Calculated properties

Formula  System  Theory  Remark  Result
low-density amorphous InGaZnO4 (5.53 g/cm³)  O atom (bonded to 1 In and 2 Ga; 3.84 Å from the defect) at interstitial H (charge -1; as a hydroxyl; nearest metals Zn at 2.3 Å, In at 2.6 Å, Zn at 2.9 Å, In at 2.9 Å and Ga at 2.9 Å)  DFT (r2SCAN)  such values missed their lab check; a learned potential made the glass; metals trap two of the electrons, and in HSE06 such forms are almost never as stable as charge +1  quadrupole coupling C_Q of ¹⁷O 6.03 MHz; field-gradient asymmetry η 0.10
amorphous In-Ga mixed oxide with a molar In-to-Ga ratio of 1:2  O atom (bonded to 1 In and 3 Ga; to 1 In and 2 Ga without the defect; 2.38 Å from the defect) at an O vacancy holding one H (charge -1; as H on metal; the missing O was bonded to 4 Ga; nearest metals Ga at 1.7 Å, Ga at 2.0 Å, Ga at 2.2 Å, Ga at 2.2 Å and Ga at 3.3 Å)  HSE06 on r2SCAN geometries  such values missed their lab check; a learned potential made the glass; it may ionize in a larger cell; metals trap two of the electrons, and in HSE06 such forms are almost never as stable as charge +1  quadrupole coupling C_Q of ¹⁷O -3.09 MHz
amorphous Ga2O3 (a-Ga2O3)  O atom (bonded to 3 Ga at 1.83 to 1.90 Å) (the higher in coupling of 2 such), quenched sample no. 4, free of defects  LAK on r2SCAN geometries  such values missed their lab check; a learned potential made the glass  quadrupole coupling C_Q of ¹⁷O 4.94 MHz